At the r2SCAN meta-GGA level, Cu₉Mg₂Y in P6₃/mmc shows an energy of formation of -0.17 eV per atom.
At the r2SCAN meta-GGA level, Pd2Cu3Ag2 in C2/m shows a mean interband ε2 from 800 to 2500 nm of 25.
According to r²SCAN+U, O₅PuY in C2/c has a largest spin moment within a sphere of 1.10 μB and a best other order less best altermagnet of -2.0 meV per magnetic atom.
At the r2SCAN meta-GGA level, KCrSeS in R3m shows a mean electron mass of 0.60 electron masses.
At the r2SCAN meta-GGA level, O₅SiZn₂ in Imm2 shows an electron density of states mass of 0.52 m_e, an effective density of conduction states at 300 K of 9.4e+18 per cm³, a distance to the next conduction band of 1.49 eV, a hole mass of 10 m_e, a hole density of states mass of 13 m_e and an effective density of valence states at 300 K of 1.2e+21 per cm³.
According to r2SCAN meta-GGA, AlLiPtSc in F-43m has a unscreened plasma energy of free electrons of 4.15 eV, a lowest plasmon of 4.98 eV, a width of clear window above plasmon of 0.00 eV, a sunlight absorbed by an opaque piece of 54 %, a daylight through a 10 nm film of 27 % and a mean interband ε2 from 800 to 2500 nm of 5.5.
According to r2SCAN meta-GGA, ZrPdIn in P63/mmc has a resistivity times mean free path along worst axis of 29.0 ×10⁻¹⁶ Ω m².
According to r2SCAN meta-GGA, Hf3Ti7Ga3Sb3 in P-62m has a volume of 18.4 Å³ per atom.
According to r2SCAN meta-GGA, CaCuAu in C2/m has an interband ε2 (3 eV) of 7.3 and an interband ε2 (5 eV) of 4.3.
At the r2SCAN meta-GGA level, AgH2F3 in C2/c shows a density of 4.53 g/cm³.
According to r2SCAN meta-GGA, InSb₂Zr₅ in I4/mcm has a field gradient Vzz (In) of 7.89 ×10²¹ V/m², a field gradient's asymmetry (In) of 0.00, a quadrupole coupling size (In) of 147 MHz, a highest NQR line (In) of 24.5 MHz, a field gradient Vzz (Sb) of 12.4 ×10²¹ V/m² and a field gradient's asymmetry (Sb) of 0.72.
According to r2SCAN meta-GGA, Al₄Pd₂Y₃ in C2/m (remark: metallic, and in good metals electrons carry most of the heat) has a bulk over shear modulus of 1.86, a longitudinal sound speed of 5.33 km/s, a transverse sound speed of 2.98 km/s, a mean sound speed of 3.32 km/s, a Debye temperature of 359 K and a minimum lattice thermal conductivity of 0.83 W/(m K).